amorphous InGaO_x (In/Ga = 3/1), O atom (bonded to 3 In and 1 Ga; 2.70 Å from the defect) at an O vacancy holding one H (charge +1; as H on metal; the missing O was bonded to 3 In and 1 Ga; nearest metals In at 2.0 Å, In at 2.4 Å, Ga at 2.5 Å, In at 2.6 Å and In at 2.8 Å) | r2SCAN (remark: not checked against measurements; a learned potential made the glass; includes a lasting rearrangement of the glass; without the cell's charged background, about 0.2 eV higher per unit of positive charge; with the core hole its sign may differ) | initial-state O 1s binding-energy shift (relative to its element's mean in the defect-free film): -0.11 eV | initial-state O 1s binding-energy shift (relative to the same atom without the defect): -0.01 eV
rhombohedral aluminum fluoride, interstitial Ag atom | DD-RSH-CAM (remark: a lower state may be missing; the guest may have taken a host atom's site; less sure for a partly filled d or f shell; a charge may not be stable; the host's gap may be too wide; this method missed its lab check) | transition level above valence band (0/-1): 12.85 eV | transition level below conduction band (0/-1): 2.68 eV
exit-channel complex of the gas-phase AlHF2 + SiH4 → AlH2F + SiH3F ligand exchange, singlet spin state | ωB97X-D3(BJ) | Si-F distance (bond that the reaction forms): 1.68 Å | Si-F Mayer bond order (bond that the reaction forms): 0.80
zinc-blende BP (F-43m), interstitial Cl, charge +1, no free-carrier scattering, 1e20 defects/cm³ | HSE06 (partly with r2SCAN force constants) + T-matrix and Boltzmann transport (remark: the same calculation in r2SCAN missed its lab check on dopants that give free carriers; from a small supercell, whose images affect the defect strongly) | mean phonon-defect scattering rate (1.5 THz): 0.089 ns⁻¹ | mean phonon-defect scattering rate (2 THz): 0.40 ns⁻¹ | mean phonon-defect scattering rate (3 THz): 140 ns⁻¹ | mean phonon-defect scattering rate (4 THz): 6.9 ns⁻¹ | mean phonon-defect scattering rate (6 THz): 100 ns⁻¹ | mean phonon-defect scattering rate (8 THz): 110 ns⁻¹
aqueous oxidation of the Si-Si bond of SiH(OSiH3)2-SiH3 (a cluster model of silicon's native oxide) by H2SO5, 3 additional explicit waters, 1 M preassociated etchant, alternative (not the lowest) path, multistep oxidation | r2SCAN-D4/SMD//B3LYP-D4 (remark: this method missed its lab check) | Gibbs energy barrier at 25 °C (largest rise from the reactants or any minimum reached first): 80.9 kJ/mol
free-standing (011) slab of polar orthorhombic (Pca21) ZrO2 with 8 cation layers, polar axis along c, 3 HCl adsorbed on each surface per 38 Å² cell | r2SCAN+rVV10 (remark: not checked against measurements; includes the effect of the field from its faces' net charge; it may have no barrier to the lower form; only metastable) | excess stress per face along the cell's 5.27 Å edge (positive if tensile): -1.20 N/m | excess stress per face perpendicular to the cell's 5.27 Å edge (positive if tensile): -2.45 N/m | magnitude of the shear excess stress per face along the cell's 5.27 Å edge: 0.44 N/m
amorphous InGaO_x (In/Ga = 2/1), O atom (bonded to 2 In and 1 Ga; 3.28 Å from the defect) at an O vacancy (charge 0; the missing O was bonded to 1 In and 2 Ga; nearest metals In at 1.5 Å, Ga at 1.9 Å, In at 3.2 Å, Ga at 3.2 Å and Ga at 3.4 Å) | r2SCAN (remark: not checked against measurements; a learned potential made the glass; includes a lasting rearrangement of the glass; with the core hole its sign may differ) | initial-state O 1s binding-energy shift (relative to its element's mean in the defect-free film): -0.17 eV | initial-state O 1s binding-energy shift (relative to the same atom without the defect): -0.35 eV
H2 adsorbed on Al-terminated RuAl(100) precovered with 5.6 Cl per nm², in-plane cell area 1.07 nm² | rev-vdW-DF2 (remark: the search may have missed a lower arrangement of the layer) | H-H bond length within the adsorbate: 0.77 Å
C dangling bond (backed by three Si, a C adatom over a second-layer C) with added F near the interface of nitrided SiO2 on the polar faces of 4H-SiC, 0.4 Å past interface 1 into nitrided amorphous SiO2 on the 4H-SiC(0001) Si face | TASK (remark: one site in one model; a metastable level in HSE06; a lower structure may be missing; the same calculation in HSE06 missed its lab check) | transition level above valence band of 4H-SiC (+2/+1): 0.90 eV
NH adsorbed on Al/Ni-terminated NiAl(110) precovered with 7.5 Al(CH3) per nm², 0.94 nm² cell | rev-vdW-DF2 (remark: an adsorbed state may be short-lived) | shortest bond from adsorbate N to surface Ni: 2.01 Å | shortest bond from adsorbate N to surface Al: 2.01 Å | N-H bond length within the adsorbate: 1.02 Å
amorphous InGaZnO4 with 6.9 OH per nm², reaction O-H* + AlEt3 → O-AlEt2* + C2H6 (first ligand exchange), 1.16 nm² cell | HSE06-D3(BJ)//r2SCAN+rVV10 (remark: one patch of a glass that a learned potential made) | computed gap of the thin slab with its surface states (before the step): 3.00 eV | highest occupied level of the slab (before the step, relative to vacuum): -6.69 eV | lowest unoccupied level of the slab (before the step, relative to vacuum): -3.68 eV | computed gap of the thin slab with its surface states (at the transition state): 2.27 eV | computed gap of the thin slab with its surface states (after the step, with any gaseous product gone): 2.04 eV | highest occupied level of the slab (after the step, with any gaseous product gone, relative to vacuum): -6.24 eV
wurtzite BeO (P63mc), Na on Be's site | DD-RSH-CAM (remark: a lower state may be missing; the host's gap may be too wide; this method missed its lab check) | transition level above valence band (+2/+1): 1.37 eV | transition level below conduction band (+2/+1): 10.29 eV | transition level above valence band (+1/0): 2.11 eV | transition level below conduction band (+1/0): 9.56 eV | transition level above valence band (0/-1): 2.60 eV | transition level below conduction band (0/-1): 9.06 eV
rutile tin dioxide, Zn-for-Sn substitution, total magnetic moment 3 μB for q = +1 and 2 μB for q = 0 | DD-r2SCAN + one-dimensional multiphonon theory with HSE06 coupling (remark: the same atoms are lower as another defect; the carrier changes its orbital on the way; from an extrapolated curve; such values missed their lab check badly, and real capture can be far faster) | direct multiphonon capture cross-section at 300 K (hole capture at charge 0): 7.8e-16 cm²
clean (110) surface of tungsten, surface W atom (bonded to 10 W, and to Cl of the adsorbate; level with the adsorbate-free surface's top heavy atom; one of 3 alike) beside intact adsorbed SiCl4, surface coverage 0.88 nm⁻² | r2SCAN on r2SCAN+rVV10 geometries (remark: at best metastable, as a reacted form is lower) | Bader charge of W (ground state): 0.04 e | Bader charge of W (with the core hole, counting its charge): -0.54 e
clean GaP(110) surface, reaction AsH2C(CH3)3(g) → AsHC(CH3)3* + H* (dissociative adsorption; AsHC(CH3)3 goes to the Ga atom and H to the P atom) at two bonded surface atoms (bare Ga and bare P), in-plane supercell area of 1.25 nm² | r2SCAN+rVV10 | As-Ga distance at the transition state (a bond that the reaction forms): 2.47 Å | H-P distance at the transition state (a bond that the reaction forms): 1.72 Å | As-H distance at the transition state (a bond that the reaction breaks): 1.83 Å | lower bound on the transition state's imaginary frequency: 755 cm-1
beta-silicon nitride, C-for-Si substitution, total magnetic moment 1 μB for q = +1 and 0 μB for q = 0 | HSE06 (remark: from an extrapolated curve; such values missed their lab check) | relaxation energy (charge +1, from the geometry of charge 0): 1.25 eV